{"formula": "Hf2V2CN2", "sg": "Imm2", "xc": "HISS", "density of states N(E) averaged over approximately EF ± 0.2 eV [states/eV per atom]": 0.149}
{"formula": "ZrNb3C3", "sg": "R3m", "case": "pressure: 3 GPa", "xc": "hybrid DFT (HSE06)", "remark": "doubtful: the average over energy may be far from the value at the Fermi level itself, and can even change the other way", "density of states N(E) averaged over approximately EF ± 0.2 eV [states/eV per atom]": 0.570}
{"formula": "Pt3GeSi2", "sg": "C222", "case": "at the lattice parameters of Pt3PdSi2", "xc": "OFR2", "density of states N(E) averaged over approximately EF ± 0.2 eV [states/eV per atom]": 0.338}
{"formula": "MoAuAl", "sg": "I4mm", "case": "at the lattice parameters of NbAuAl", "xc": "HSE12s", "density of states N(E) averaged over approximately EF ± 0.2 eV [states/eV per atom]": 0.464, "mean Fermi velocity ⟨vF⟩ [10⁵ m/s]": 3.966}
{"formula": "Ti3TaRu4", "sg": "P4/mmm", "xc": "hybrid DFT (HSE06)", "density of states N(E) averaged over approximately EF ± 0.2 eV [states/eV per atom]": 0.225}
{"formula": "ordered PtS1.5Te0.5", "sg": "P3m1", "case": "under biaxial strain of -1.5% in the (0001) plane", "xc": "rVV10", "density of states N(E) averaged over approximately EF ± 0.2 eV [states/eV per atom]": 0.211, "E_strain [meV atom⁻¹]": 4.397, "direction-averaged in-plane stress σip (positive for tension) [GPa]": -2.218}
{"formula": "L12 Pd3Ag", "case": "under biaxial strain of -2.25% in the (001) plane", "xc": "MN12-SX", "density of states N(E) averaged over approximately EF ± 0.2 eV [states/eV per atom]": 0.590}
{"formula": "CaYAu2Ge2", "sg": "P-3m1", "xc": "DFT (r2SCAN)", "density of states N(E) averaged over approximately EF ± 0.2 eV [states/eV per atom]": 0.612, "Hill shear modulus [GPa]": 30.08, "Hill Young's modulus EH [GPa]": 78.79, "single-crystal elastic constant C11 [GPa]": 163.4, "single-crystal elastic constant C12 [GPa]": 75.19, "single-crystal elastic constant C13 [GPa]": 60.96}